Calculated properties

- clean Pt(111), one impact of a neutral 4 eV Xe atom, incident at 45° from the normal, on a line that passes 1.59 Å from Pt at the top and 1.69 Å from Pt at the top, slab at 0 K, depths below the host's highest atom, negative above it: r²SCAN molecular dynamics (remark: one trajectory, not a mean) depth of the projectile (at 1.3 fs) -4.24 Å, depth of the projectile (at 27.2 fs) -3.79 Å, depth of the projectile (at 53.6 fs) -3.33 Å, depth of the projectile (at 80.2 fs) -2.86 Å, depth of the projectile (at 107.7 fs) -2.42 Å, depth of the projectile (at 137.3 fs) -2.07 Å
- fluorinated (-111) surface of monoclinic HfO2 with 18.3 fluorine atoms per square nanometer, one impact of a neutral 15 eV Ar atom, incident along the normal, aimed at a point 0.1 Å from the highest atom, which is F, on a line that passes 0.08 Å from F 1.8 Å above the top and 0.69 Å from Hf at the top, slab at 0 K, depths below the host's highest atom, negative above it: r²SCAN molecular dynamics (remark: one trajectory, not a mean) depth of the projectile (at 108.1 fs) -3.86 Å
- clean (100) surface of silicon with buckled dimers in a p(2×2) arrangement, one impact of a neutral 12 eV He atom, incident along the normal, aimed at a point 0.1 Å from the middle of the widest gap between the top atoms, on a line that passes 2.00 Å from Si 1.4 Å below the top and 0.10 Å from Si 2.7 Å below the top, slab at 0 K, depths below the host's highest atom, negative above it: r²SCAN molecular dynamics (remark: one trajectory, not a mean) depth of the projectile (at 19.4 fs) 1.15 Å, depth of the projectile (at 23 fs) 0.57 Å, depth of the projectile (at 26.4 fs) 0.00 Å, depth of the projectile (at 29.8 fs) -0.58 Å, depth of the projectile (at 33.2 fs) -1.15 Å, depth of the projectile (at 36.5 fs) -1.73 Å
- clean W(100), one impact of a neutral 25 eV He atom, incident along the normal, on a line that passes 1.87 Å from W at the top and 1.94 Å from W at the top, slab at 0 K, depths below the host's highest atom, negative above it: r²SCAN molecular dynamics (remark: one trajectory, not a mean) depth of the projectile (at 0.4 fs) -2.97 Å, depth of the projectile (at 2.3 fs) -2.32 Å, depth of the projectile (at 4.1 fs) -1.67 Å, depth of the projectile (at 6.1 fs) -1.02 Å, depth of the projectile (at 8 fs) -0.38 Å, depth of the projectile (at 10.2 fs) 0.27 Å